Calculated properties

Crystal & System & Functional & Remark & Result \\
\hline
short-circuited metal-insulator-metal stack (metal: Al(111), insulator: wurtzite Al0.67Sc0.33N(0001)) & 8 cation planes thick, ordered alloy with zigzag chains of the rarer cation, fcc Al strained to fit the film, abrupt single-domain model, at the interface that the polarization points away from & r2SCAN+rVV10 & not checked against measurements; an electrode reconstructed & 2D density of N(film)···Al(electrode) close contacts 10.9 per nm²; smallest interatomic separation between film-side N and electrode-side Al 1.92 Å; average length of interfacial contacts between N atoms of the film and Al atoms of the electrode 1.94 Å; 2D density of Sc(film)···Al(electrode) close contacts 14.5 per nm²; smallest interatomic separation between film-side Sc and electrode-side Al 2.97 Å; average length of interfacial contacts between Sc atoms of the film and Al atoms of the electrode 3.24 Å \\
short-circuited metal-insulator-metal stack (metal: Al(111), insulator: wurtzite AlN(0001)) & 8 cation planes thick, fcc Al strained to fit the film, abrupt single-domain model, at the interface that the polarization points away from & r2SCAN+rVV10 & not checked against measurements; an electrode reconstructed & 2D density of N(film)···Al(electrode) close contacts 12.0 per nm²; smallest interatomic separation between film-side N and electrode-side Al 1.91 Å; average length of interfacial contacts between N atoms of the film and Al atoms of the electrode 1.93 Å; Al–Al contact density across the film/electrode interface 1.7 per nm²; d_min(film Al–electrode Al) 2.90 Å; avg. film-to-electrode Al–Al contact length 2.90 Å \\
RuAl(110)/w-AlN(0001)/RuAl(110) heterostructure under short-circuit boundary conditions & 8 cation planes thick, CsCl-type RuAl strained to fit the film, abrupt single-domain model, at the interface that the polarization points away from & r2SCAN+rVV10 & not checked against measurements; the electrode is strained by up to 6.2%; an electrode reconstructed & 2D density of N(film)···Al(electrode) close contacts 7.2 per nm²; smallest interatomic separation between film-side N and electrode-side Al 1.88 Å; average length of interfacial contacts between N atoms of the film and Al atoms of the electrode 2.01 Å; 2D density of N(film)···Ru(electrode) close contacts 9.6 per nm²; smallest interatomic separation between film-side N and electrode-side Ru 2.15 Å; average length of interfacial contacts between N atoms of the film and Ru atoms of the electrode 2.29 Å \\